Relaxed structures from a DFT study of interstitial Al at the 90° Shockley partial in Si (Fd-3m)

They can include metastable forms and reference structures, such as a clean host or a free molecule. Learned potentials proposed many of the starting structures, and made any amorphous part.

The defect in the dipole's cell (AlSi576, charge +1), relaxed in r2SCAN:
577
Lattice="18.8433 -18.9121 -0.0004 21.0148 18.9121 -0.0003 0 0 15.3992" pbc="T T T"
Si 16.45 -13.002 0.041
Si 23.083 -12.988 0.045
Si 18.666 -12.208 0.038
Si 25.254 -12.151 0.041
Si 11.926 -9.86 0.028
Si 18.634 -9.848 -0.001
Si 7.475 -6.652 0.047
Si 9.707 -5.79 0.044
Si 31.823 -2.909 0.047
Si 30.687 5.841 0.004
Si 32.936 6.649 0.034
Si 26.25 9.061 0.001
Si 28.488 9.863 0.026
Si 15.192 12.158 0.008
Si 21.767 12.203 0.03
Si 17.384 12.941 0.011
Si 23.979 12.997 0.042
Si 17.331 15.273 0.02
Si 21.011 -16.152 0.093
Si 16.551 -15.362 0.082
Si 9.699 -3.374 0.066
Si 5.08 -2.746 0.102
Si 38.058 -0.401 0.125
Si 35.835 0.385 0.128
Si 35.355 2.723 0.082
Si 8.643 2.9 0.129
Si 4.342 3.571 0.098
Si 23.888 15.356 0.081
Si 19.478 16.147 0.068
Si 2.499 0.404 0.178
Si 4.752 -0.391 0.253
Si 9.092 0.622 0.529
Si 11.358 0.629 1.425
Si 15.733 -0.4 1.697
Si 28.767 -0.426 1.73
Si 19.885 -3.552 1.84
Si 13.147 -3.478 1.825
Si 26.443 -3.543 1.845
Si 28.662 -2.797 1.85
Si 15.445 -2.746 1.824
Si 22.119 -2.741 1.838
Si 22.357 -0.388 1.786
Si 17.991 0.391 1.766
Si 24.599 0.414 1.755
Si 18.272 2.74 1.824
Si 24.931 2.756 1.848
Si 11.771 2.911 1.786
Si 20.507 3.544 1.84
Si 13.985 3.595 1.807
Si 14.048 5.934 1.847
Si 15.267 -9.88 1.925
Si 21.947 -9.84 1.922
Si 28.516 -9.796 1.873
Si 17.504 -9.082 1.917
Si 24.144 -9.026 1.916
Si 30.72 -6.8 1.871
Si 17.544 -6.712 1.879
Si 24.165 -6.678 1.883
Si 13.083 -5.86 1.878
Si 19.777 -5.914 1.875
Si 26.372 -5.892 1.867
Al 32.707 -1.148 1.943
Si 27.225 3.502 1.854
Si 20.624 5.902 1.874
Si 27.314 5.878 1.894
Si 29.574 6.639 1.946
Si 16.255 6.698 1.869
Si 22.854 6.699 1.885
Si 9.683 6.8 1.865
Si 16.285 9.042 1.905
Si 22.898 9.06 1.919
Si 11.903 9.797 1.873
Si 18.487 9.833 1.916
Si 25.128 9.849 1.931
Si 17.7 -16.152 2.008
Si 19.895 -15.351 2.01
Si 19.786 -12.995 1.967
Si 15.273 -12.268 1.956
Si 21.984 -12.195 1.963
Si 10.809 -9.032 1.952
Si 10.826 -6.626 1.956
Si 32.917 -6.054 1.952
Si 6.322 -5.884 1.978
Si 32.967 -3.714 1.979
Si 6.254 -3.513 2.015
Si 35.175 -2.901 1.995
Si 8.474 -2.649 2.026
Si 31.711 2.714 1.967
Si 5.439 2.769 2.034
Si 34.081 3.378 1.985
Si 7.566 3.664 2.042
Si 34.045 5.8 1.963
Si 7.504 5.995 1.971
Si 29.6 9.04 1.952
Si 18.466 12.182 1.953
Si 25.112 12.219 1.963
Si 20.658 12.991 1.963
Si 20.565 15.345 2.002
Si 22.755 16.148 2.014
Si 34.978 -0.564 2.076
Si 1.437 -0.403 2.1
Si 39.048 0.402 2.086
Si 30.907 0.486 2.136
Si 5.816 0.423 2.203
Si 8.094 -0.311 2.388
Si 12.371 -0.306 3.421
Si 14.662 0.403 3.598
Si 29.655 -3.734 3.746
Si 12.027 -2.649 3.741
Si 19.055 -0.405 3.704
Si 25.535 -0.398 3.723
Si 21.3 0.407 3.722
Si 27.735 0.375 3.659
Si 14.989 2.747 3.725
Si 10.77 3.76 3.737
Si 18.626 -9.856 3.846
Si 25.224 -9.819 3.844
Si 14.159 -9.064 3.844
Si 20.841 -9.059 3.841
Si 27.422 -9.042 3.8
Si 14.192 -6.68 3.806
Si 20.868 -6.702 3.806
Si 27.42 -6.719 3.788
Si 29.643 -6.045 3.786
Si 16.445 -5.912 3.799
Si 23.079 -5.897 3.803
Si 16.544 -3.548 3.756
Si 23.171 -3.545 3.771
Si 18.803 -2.758 3.762
Si 25.385 -2.751 3.766
Si 28.287 2.694 3.811
Si 21.584 2.756 3.767
Si 17.21 3.535 3.752
Si 23.839 3.554 3.778
Si 17.318 5.891 3.79
Si 23.955 5.915 3.81
Si 10.775 6.065 3.778
Si 12.995 6.737 3.778
Si 19.535 6.688 3.803
Si 26.207 6.688 3.824
Si 19.577 9.044 3.839
Si 13 9.057 3.801
Si 15.198 9.825 3.834
Si 21.789 9.844 3.849
Si 21.011 -16.153 3.943
Si 16.532 -15.371 3.913
Si 16.438 -13.011 3.884
Si 23.082 -12.989 3.894
Si 18.657 -12.216 3.882
Si 25.254 -12.153 3.889
Si 11.921 -9.867 3.871
Si 7.477 -6.654 3.897
Si 9.708 -5.791 3.893
Si 9.701 -3.374 3.915
Si 31.79 -2.844 3.936
Si 35.328 2.717 3.918
Si 30.627 3.427 3.936
Si 4.342 3.57 3.948
Si 30.674 5.829 3.903
Si 32.926 6.638 3.886
Si 26.249 9.064 3.854
Si 28.488 9.862 3.879
Si 15.184 12.161 3.89
Si 21.767 12.202 3.885
Si 17.375 12.945 3.899
Si 23.979 12.996 3.894
Si 23.888 15.355 3.934
Si 19.461 16.149 3.939
Si 5.081 -2.747 3.952
Si 37.98 -0.404 4.022
Si 2.502 0.404 4.029
Si 8.645 2.899 3.979
Si 17.313 15.279 3.972
Si 4.755 -0.392 4.103
Si 35.716 0.373 4.071
Si 31.131 -0.569 4.336
Si 9.095 0.622 4.378
Si 11.36 0.629 5.275
Si 28.921 -0.64 5.366
Si 15.732 -0.4 5.551
Si 17.989 0.391 5.624
Si 11.771 2.912 5.637
Si 28.518 -9.79 5.723
Si 30.734 -6.78 5.721
Si 17.551 -6.701 5.73
Si 24.149 -6.704 5.73
Si 13.084 -5.861 5.727
Si 19.782 -5.908 5.728
Si 26.354 -5.94 5.713
Si 26.41 -3.609 5.682
Si 13.148 -3.479 5.675
Si 19.885 -3.55 5.695
Si 28.628 -2.932 5.669
Si 15.446 -2.747 5.676
Si 22.117 -2.742 5.697
Si 22.331 -0.388 5.668
Si 24.556 0.424 5.664
Si 18.271 2.74 5.677
Si 24.919 2.764 5.713
Si 20.505 3.545 5.697
Si 27.209 3.521 5.738
Si 13.984 3.595 5.658
Si 14.047 5.934 5.7
Si 20.623 5.902 5.727
Si 16.253 6.699 5.719
Si 22.854 6.699 5.741
Si 9.684 6.805 5.714
Si 11.902 9.814 5.721
Si 17.686 -16.151 5.85
Si 13.082 -13.027 5.814
Si 19.779 -12.999 5.813
Si 15.31 -12.22 5.805
Si 21.977 -12.203 5.811
Si 21.938 -9.85 5.77
Si 15.287 -9.849 5.774
Si 17.519 -9.064 5.767
Si 10.811 -9.034 5.801
Si 24.134 -9.044 5.765
Si 10.828 -6.628 5.805
Si 32.908 -5.962 5.796
Si 6.324 -5.885 5.828
Si 31.931 2.682 5.843
Si 34.169 3.511 5.838
Si 27.308 5.891 5.758
Si 7.506 5.998 5.82
Si 29.568 6.651 5.821
Si 16.282 9.043 5.757
Si 29.599 9.047 5.811
Si 22.898 9.06 5.772
Si 18.486 9.828 5.773
Si 25.128 9.849 5.785
Si 18.464 12.173 5.819
Si 25.114 12.218 5.815
Si 20.654 12.993 5.814
Si 19.886 -15.353 5.854
Si 32.884 -3.621 5.858
Si 6.256 -3.513 5.864
Si 35.021 -2.769 5.859
Si 8.475 -2.649 5.876
Si 1.437 -0.402 5.945
Si 39.048 0.408 5.933
Si 5.441 2.771 5.882
Si 7.567 3.666 5.891
Si 20.565 15.348 5.858
Si 22.756 16.149 5.866
Si 34.601 -0.431 5.985
Si 5.823 0.425 6.049
Si 32.306 0.339 6.135
Si 8.097 -0.311 6.237
Si 12.369 -0.307 7.271
Si 28.01 0.319 7.374
Si 14.658 0.403 7.45
Si 25.719 -0.396 7.507
Si 27.421 -6.728 7.642
Si 29.641 -6.051 7.64
Si 29.653 -3.748 7.616
Si 16.545 -3.545 7.61
Si 23.198 -3.534 7.619
Si 18.804 -2.757 7.618
Si 25.421 -2.742 7.604
Si 12.027 -2.65 7.591
Si 19.049 -0.404 7.568
Si 21.292 0.407 7.597
Si 14.986 2.748 7.577
Si 28.376 2.665 7.617
Si 21.583 2.756 7.625
Si 17.206 3.536 7.603
Si 23.839 3.556 7.643
Si 10.769 3.763 7.587
Si 17.316 5.892 7.64
Si 10.775 6.069 7.628
Si 12.993 6.746 7.627
Si 12.998 9.068 7.649
Si 16.452 -12.993 7.735
Si 23.081 -12.99 7.742
Si 18.668 -12.205 7.733
Si 25.253 -12.155 7.739
Si 11.927 -9.855 7.725
Si 18.634 -9.846 7.697
Si 25.222 -9.822 7.694
Si 14.166 -9.055 7.695
Si 20.849 -9.052 7.692
Si 27.419 -9.047 7.653
Si 7.478 -6.651 7.749
Si 14.195 -6.674 7.658
Si 20.879 -6.694 7.656
Si 16.448 -5.908 7.65
Si 23.094 -5.89 7.653
Si 9.709 -5.791 7.743
Si 30.708 5.802 7.739
Si 23.955 5.916 7.667
Si 19.533 6.686 7.656
Si 26.206 6.69 7.686
Si 32.944 6.658 7.738
Si 19.577 9.04 7.692
Si 26.25 9.066 7.71
Si 15.194 9.844 7.678
Si 21.787 9.846 7.699
Si 28.489 9.866 7.735
Si 15.169 12.182 7.718
Si 21.767 12.204 7.733
Si 17.351 12.992 7.729
Si 23.979 12.998 7.743
Si 21.009 -16.151 7.787
Si 16.554 -15.353 7.769
Si 9.702 -3.375 7.764
Si 31.779 -2.87 7.795
Si 5.083 -2.745 7.8
Si 37.958 -0.399 7.843
Si 35.355 2.754 7.775
Si 8.644 2.902 7.829
Si 30.713 3.386 7.752
Si 4.341 3.57 7.794
Si 17.268 15.344 7.78
Si 23.891 15.356 7.782
Si 19.441 16.157 7.778
Si 4.762 -0.389 7.947
Si 2.512 0.408 7.868
Si 35.693 0.397 7.878
Si 31.33 -0.591 8.174
Si 9.095 0.624 8.227
Si 11.358 0.631 9.124
Si 29.091 -0.599 9.207
Si 15.725 -0.4 9.404
Si 26.443 -3.575 9.536
Si 13.146 -3.478 9.526
Si 19.902 -3.544 9.544
Si 28.661 -2.884 9.52
Si 15.444 -2.746 9.527
Si 22.14 -2.738 9.545
Si 22.412 -0.389 9.495
Si 17.98 0.393 9.479
Si 24.682 0.401 9.469
Si 18.266 2.741 9.527
Si 24.963 2.749 9.547
Si 11.77 2.914 9.486
Si 20.5 3.545 9.547
Si 13.982 3.601 9.508
Si 14.045 5.941 9.549
Si 15.294 -9.84 9.625
Si 21.947 -9.841 9.621
Si 28.518 -9.791 9.576
Si 17.526 -9.056 9.617
Si 24.143 -9.032 9.615
Si 30.738 -6.777 9.576
Si 17.558 -6.694 9.58
Si 24.166 -6.688 9.581
Si 13.084 -5.859 9.579
Si 19.791 -5.902 9.578
Si 26.372 -5.914 9.563
Si 27.266 3.479 9.559
Si 20.621 5.9 9.576
Si 27.332 5.862 9.595
Si 16.251 6.706 9.565
Si 22.849 6.703 9.59
Si 9.682 6.805 9.566
Si 16.279 9.05 9.598
Si 22.897 9.064 9.62
Si 11.901 9.818 9.575
Si 18.479 9.843 9.612
Si 25.126 9.855 9.633
Si 18.454 12.195 9.645
Si 17.703 -16.142 9.699
Si 19.898 -15.346 9.705
Si 13.094 -13.015 9.666
Si 19.788 -12.991 9.664
Si 15.32 -12.209 9.657
Si 21.985 -12.195 9.662
Si 10.814 -9.029 9.653
Si 10.828 -6.624 9.657
Si 32.92 -5.975 9.651
Si 6.323 -5.879 9.676
Si 32.875 -3.643 9.702
Si 6.258 -3.509 9.712
Si 35.01 -2.763 9.705
Si 8.477 -2.648 9.725
Si 39.059 0.413 9.745
Si 31.964 2.668 9.7
Si 5.438 2.771 9.732
Si 34.186 3.527 9.692
Si 7.565 3.667 9.741
Si 7.504 5.998 9.671
Si 29.59 6.632 9.655
Si 29.607 9.037 9.655
Si 25.114 12.223 9.663
Si 20.65 12.997 9.657
Si 20.559 15.352 9.693
Si 22.753 16.151 9.707
Si 1.444 -0.4 9.775
Si 34.665 -0.412 9.836
Si 5.824 0.426 9.897
Si 32.392 0.334 10.011
Si 8.098 -0.31 10.085
Si 12.364 -0.306 11.122
Si 28.119 0.294 11.268
Si 14.652 0.404 11.3
Si 12.024 -2.649 11.442
Si 19.072 -0.403 11.402
Si 25.792 -0.39 11.366
Si 21.327 0.403 11.416
Si 14.984 2.748 11.425
Si 10.768 3.762 11.438
Si 18.641 -9.839 11.547
Si 25.227 -9.815 11.546
Si 14.17 -9.051 11.546
Si 20.855 -9.045 11.542
Si 27.423 -9.035 11.503
Si 14.198 -6.671 11.508
Si 20.887 -6.687 11.507
Si 27.43 -6.712 11.493
Si 29.648 -6.024 11.491
Si 16.451 -5.905 11.5
Si 23.103 -5.881 11.502
Si 29.669 -3.715 11.476
Si 16.55 -3.543 11.457
Si 23.216 -3.526 11.472
Si 18.811 -2.754 11.462
Si 25.443 -2.73 11.461
Si 28.401 2.654 11.473
Si 21.593 2.754 11.462
Si 17.204 3.539 11.452
Si 23.85 3.549 11.467
Si 17.314 5.896 11.487
Si 23.96 5.912 11.504
Si 10.774 6.068 11.479
Si 12.991 6.748 11.48
Si 19.531 6.689 11.499
Si 26.211 6.685 11.513
Si 19.576 9.042 11.527
Si 12.996 9.07 11.502
Si 26.251 9.063 11.549
Si 15.198 9.832 11.529
Si 21.787 9.847 11.546
Si 21.01 -16.149 11.64
Si 16.57 -15.344 11.62
Si 16.463 -12.985 11.586
Si 23.083 -12.987 11.594
Si 18.676 -12.199 11.584
Si 25.255 -12.15 11.59
Si 11.931 -9.851 11.576
Si 7.476 -6.648 11.594
Si 9.708 -5.79 11.593
Si 9.7 -3.374 11.616
Si 31.806 -2.859 11.641
Si 5.084 -2.745 11.647
Si 35.377 2.763 11.622
Si 30.732 3.387 11.595
Si 4.342 3.573 11.647
Si 30.718 5.803 11.586
Si 32.951 6.663 11.589
Si 28.488 9.87 11.572
Si 15.18 12.164 11.564
Si 21.767 12.205 11.576
Si 17.359 12.983 11.574
Si 23.979 12.999 11.59
Si 17.282 15.333 11.607
Si 23.892 15.358 11.625
Si 19.453 16.155 11.621
Si 38.027 -0.395 11.674
Si 2.511 0.408 11.709
Si 35.8 0.418 11.689
Si 8.643 2.901 11.679
Si 4.76 -0.389 11.793
Si 31.426 -0.566 12.021
Si 9.09 0.623 12.08
Si 11.354 0.63 12.977
Si 29.182 -0.577 13.187
Si 15.732 -0.399 13.246
Si 22.409 -0.387 13.334
Si 17.99 0.393 13.313
Si 24.671 0.409 13.292
Si 11.769 2.912 13.336
Si 28.518 -9.786 13.425
Si 30.733 -6.76 13.431
Si 17.56 -6.693 13.43
Si 24.17 -6.681 13.432
Si 13.084 -5.859 13.429
Si 19.792 -5.9 13.426
Si 26.377 -5.901 13.415
Si 26.463 -3.559 13.398
Si 13.147 -3.478 13.375
Si 19.901 -3.542 13.391
Si 28.688 -2.86 13.396
Si 15.445 -2.746 13.374
Si 22.139 -2.735 13.389
Si 18.272 2.742 13.372
Si 24.95 2.756 13.385
Si 20.507 3.546 13.388
Si 27.24 3.502 13.376
Si 13.982 3.596 13.357
Si 14.046 5.934 13.396
Si 20.623 5.903 13.421
Si 27.32 5.878 13.431
Si 16.252 6.7 13.418
Si 22.854 6.699 13.433
Si 9.683 6.807 13.416
Si 16.283 9.043 13.449
Si 11.899 9.829 13.427
Si 13.103 -13.01 13.517
Si 19.787 -12.991 13.517
Si 15.327 -12.207 13.508
Si 21.984 -12.193 13.514
Si 15.297 -9.838 13.476
Si 21.948 -9.839 13.473
Si 17.528 -9.055 13.468
Si 10.812 -9.03 13.503
Si 24.145 -9.027 13.466
Si 10.828 -6.625 13.507
Si 32.928 -5.992 13.496
Si 6.322 -5.883 13.526
Si 32.916 -3.666 13.523
Si 35.047 -2.786 13.542
Si 31.986 2.689 13.543
Si 34.205 3.534 13.542
Si 7.505 5.999 13.521
Si 29.573 6.659 13.479
Si 22.898 9.061 13.466
Si 29.6 9.053 13.494
Si 18.488 9.826 13.455
Si 25.128 9.849 13.478
Si 18.47 12.171 13.479
Si 25.112 12.219 13.511
Si 20.658 12.992 13.505
Si 20.574 15.347 13.535
Si 17.7 -16.144 13.556
Si 19.896 -15.346 13.561
Si 6.254 -3.512 13.563
Si 8.473 -2.649 13.576
Si 1.462 -0.399 13.628
Si 34.808 -0.427 13.62
Si 39.089 0.416 13.596
Si 5.439 2.772 13.583
Si 7.566 3.667 13.591
Si 22.763 16.151 13.555
Si 5.813 0.425 13.75
Si 32.62 0.39 13.759
Si 8.09 -0.311 13.938
Si 12.369 -0.306 14.97
Si 14.66 0.403 15.146
Si 27.993 0.358 15.08
Si 19.062 -0.403 15.245
Si 25.709 -0.373 15.226
Si 27.419 -6.715 15.345
Si 16.447 -5.909 15.348
Si 16.546 -3.546 15.306
Si 23.203 -3.526 15.321
Si 18.805 -2.756 15.308
Si 25.424 -2.721 15.307
Si 12.025 -2.649 15.291
Si 31.202 -0.612 15.313
Si 21.312 0.406 15.253
Si 14.988 2.747 15.273
Si 28.332 2.699 15.305
Si 21.59 2.756 15.31
Si 17.21 3.536 15.3
Si 23.848 3.55 15.316
Si 10.769 3.76 15.287
Si 17.318 5.892 15.338
Si 10.775 6.066 15.327
Si 12.994 6.74 15.326
Si 12.999 9.061 15.344
Si 25.224 -9.817 15.395
Si 14.163 -9.059 15.396
Si 20.85 -9.05 15.393
Si 27.42 -9.038 15.354
Si 14.194 -6.676 15.358
Si 20.882 -6.691 15.356
Si 29.634 -6.024 15.354
Si 23.096 -5.882 15.352
Si 29.658 -3.71 15.359
Si 30.649 3.447 15.378
Si 23.958 5.911 15.354
Si 19.535 6.689 15.351
Si 26.21 6.682 15.365
Si 19.577 9.044 15.383
Si 15.2 9.822 15.383
Si 21.789 9.845 15.396
